Calculated properties

HSE06@PBE gives MgCdSn2O6 [R3] (-1% equibiaxial strain in (0001)) a calculated electronic band gap of 3.4 eV. DFT (PBE) predicts that BaAg2SnS4 [I222] (under +4.5% shear between [100] and [010]) has an electron effective mass m* of 0.33 m_e. DFT (PBE) predicts that K4ZnCSe [R3m] (-3% (0001) biaxial strain, out-of-plane dimension fixed) has a mean NN distance of 2.661 Å, a minimum distance from K to its nearest neighbors of 2.834 Å and a distance from K to its farthest first-shell neighbor of 4.031 Å. DFT-LDA predicts that NbW3S7Se [Pm] (-1% equibiaxial strain in (001)) (remark: doubtful: the average over energy may be far from the value at the Fermi level itself, and can even change the other way) has an electronic density of states near the Fermi level (within about 0.4 eV) of 0.238 states/eV per atom. rVV10 predicts that a sheet of GeSb2Se2Te2 (uniaxially strained by +0.75% along a shortest lattice vector) has a lowest q = 0 optical phonon frequency ν_opt (minus sign if imaginary) of 28.10 cm-1. DFT (PBEsol) predicts that TiMoAl6 [P4/mmm] has a volume of 15 A^3/atom. vdW-DF2 gives LaCu3Pt2 [P6/mmm] (+1.6% strain along [1-100], no Poisson relaxation) an electronic density of states near the Fermi level (within about 0.2 eV) of 0.274 states/eV per atom. DFT (PBE) predicts that KHgCl3 [Pm-3m] has a G_H of 8.77 GPa, a Hill-averaged Young's modulus of 23.90 GPa, a c11 of 46.93 GPa, a c12 of 20.25 GPa, a c44 of 6.58 GPa and a Voigt-Reuss-Hill Poisson ratio ν_VRH of 0.363. DFT (PBE) gives MgZnSi2O6 [R3] a ΔE_f of -2.4 eV per atom. DFT (PBEsol) gives Cu6AsPO8 [P23] a volume of 11 A^3/atom. DFT (PBE) gives HfZr2Nb2O10 [R-3m] (-2% equibiaxial strain in (0001)) a calculated electronic band gap of 0.0 eV. DFT-LDA gives ZrIn8 [I4/mmm] (remark: doubtful: it includes the strain energy of another functional's geometry) a ΔE_f of 0.0 eV per atom. rev-vdW-DF2 predicts that SiCN2H5BrCl2 [Pmm2] (at 1 gigapascals) has a length of lattice vector a of 5.380 Å, a b lattice parameter of 5.684 Å, a lattice constant c of 5.616 Å, a mass density of 2.166 g/cm3, a mean NN distance of 1.504 Å and a minimum distance from C to its nearest neighbors of 1.091 Å. DFT (PBEsol) gives TiIrO4 [Cmmm] a length of lattice vector a of 6.410 Å, a b lattice parameter of 6.449 Å, a lattice constant c of 3.059 Å, a mass density of 7.985 g/cm3, a mean NN distance of 1.969 Å and a minimum distance from Ir to its nearest neighbors of 1.969 Å. DFT (PBEsol) predicts that CaLaAlO4 [I4mm] has a lowest q = 0 optical phonon frequency ν_opt (minus sign if imaginary) of 133.8 cm-1, a relative permittivity ε_r (electronic contribution, averaged over directions) of 4.321, a directionally averaged long-wavelength refractive index of 2.079 and an extraordinary minus ordinary refractive index of 0.026. DFT (PBEsol) predicts that Ba8As4OH2 [I4/mmm] (same cell size and shape as Ba8Sb4OH2) has a mean NN distance of 2.913 Å and an average first-shell bond length around the As site of 3.699 Å. r2SCAN meta-GGA gives TiTaNi2Si4 [P2/m] an electronic density of states near the Fermi level (within about 0.2 eV) of 0.489 states/eV per atom. DFT-LDA gives ZrWSi4 [C2/m] a ΔE_f of -0.4 eV per atom. In experiments on ZnGeN2 (Pna21), the band gap is 3.2 eV. HSE06@PBE predicts that orthorhombic ZnGeN2 has a calculated direct band gap of 3.263 eV. MACE-MPA-0 (machine-learned potential) predicts that MoN [P63/mmc] (+3% shear strain between [11-20] and [1-100]) has an elastic strain energy of 5.482 meV/atom and a shearing stress (τ) of 5.884 GPa. DFT (PBE) predicts that GeSi3O8 [C2/m] has a length of lattice vector a of 8.575 Å, a b lattice parameter of 5.499 Å, a lattice constant c of 4.299 Å, a mass density of 4.667 g/cm3, a mean NN distance of 1.788 Å and a cell angle beta (conventional cell) of 90.50 deg. DFT (PBE) predicts that NbP [P-6m2] (-0.75% equibiaxial strain in (0001)) has an electronic density of states near the Fermi level (within about 0.2 eV) of 0.246 states/eV per atom, an average band velocity magnitude at E_F of 3.016 10⁵ m/s, an elastic strain energy of 1.579 meV/atom and an average in-plane normal stress (+ tensile, − compressive) of -2.029 GPa. PBE+D3(BJ) gives ScB7N8 [Cmm2] a m_h* (harmonic average over directions) of 1.957 m_e. DFT (PBE) predicts that TaHfC2 [P4/mmm] has an electronic density of states near the Fermi level (within about 0.2 eV) of 0.271 states/eV per atom, an average band velocity magnitude at E_F of 7.909 10⁵ m/s, an isotropically averaged Drude plasma energy of 6.513 eV, a Drude plasma frequency for light polarized in the basal plane of 6.366 eV, an ω_p ∥ c of 6.797 eV and a mean ρ_0 × λ over crystal directions of 9.873 10⁻¹⁶ Ω m². DFT (PBE) gives MgPt2In3 [R3m] a calculated electronic band gap of 0.0 eV. DFT (PBE) predicts that PbSc2NbO6 [R32] has an electronic density of states near the Fermi level (within about 0.2 eV) of 0.534 states/eV per atom. PBE+D3 gives ilmenite-type NaBiO3 (under +3.6% shear between [11-20] and [1-100]) (remark: doubtful) a m_h* (harmonic average over directions) of 7.142 m_e. GLLB-SC gives MgS [Fm-3m] (same cell size and shape as MgSe) a m_h* (harmonic average over directions) of 0.603 m_e. PET-OMat-S+D3(BJ) (machine-learned potential) gives Rb2AgInCl6 double perovskite [Fm-3m] (-1.5% biaxial strain in the (001) plane) an elastic strain energy of 2.330 meV/atom and an average in-plane normal stress (+ tensile, − compressive) of -0.931 GPa. MACE-MPA-0 (machine-learned potential) predicts that CrFe2B3 [Amm2] has a ΔE_f of -0.4 eV per atom. DFT (PBEsol) gives PbHfO3 [P4mm] a total energy with respect to the Pm-3m structure of -23.77 meV/atom. Experimentally, SiC (6H, P63mc) has a band gap of 3.03 eV (0 K, indirect). HSE06@PBE predicts that SiC [P-6m2] has a calculated electronic band gap of 2.4 eV.